- ZrCuGe2 (No. 129): HSE12s (remark: without LO-TO splitting) highest zone-center phonon 247 cm-1
- ordered Pb2HgSe2.5Te0.5 (No. 164): DFT-r2SCAN formation energy -0.5 eV/atom
- MgCd2Zn3S6 (No. 156): MACE-MPA-0 (machine-learned potential) lowest optical phonon at the zone centre (negative if imaginary) 27.55 cm⁻¹
- ordered Mg2Ta0.5Nb0.5N3 (No. 5): DFT-PBEsol static dielectric constant 75
- α-SrSiO3, +3.6% biaxial strain in (001), no Poisson relaxation: DD-r²SCANH theoretical band gap 8.3 eV
- YAl2 (No. 191), -1% biaxial strain parallel to (0001): DFT-r2SCAN volume 21 Å³/atom
- CaCu2Ga3 (P6/mmm): BEEF-vdW density of states within about 0.2 eV of the Fermi level 0.278 states/eV per atom
- MnVCo6Ga4 (C2/m): DFT-PBEsol (remark: without LO-TO splitting) highest zone-center phonon 301 cm-1
- LaPdSi (No. 187), uniaxial ε_[1-100] = +2.4%, ε⊥ = 0: HISS+SOC density of states within about 0.2 eV of the Fermi level 0.559 states/eV per atom, mean Fermi velocity 5.091 10⁵ m/s, energy relative to the unstrained cell 6.230 meV/atom, uniaxial stress, positive in tension 3.495 GPa
- Mn4Fe3Ni (P4/mmm): MEAM (force field) bulk modulus 154 GPa
- Cs4RbCuO2Te (No. 123), +2.25% shear, axes [110] and [001]: PBEsol+U energy relative to the unstrained cell 0.254 meV/atom, shear stress 0.102 GPa
- Cu2InBSe4 (No. 82): SevenNet-l3i5+D3(BJ) (machine-learned potential) shear modulus (Hill average) 21.12 GPa, Young's modulus (Hill average) 57.60 GPa, elastic constant C11 89.95 GPa, elastic constant C12 62.03 GPa, elastic constant C13 60.26 GPa, elastic constant C33 89.58 GPa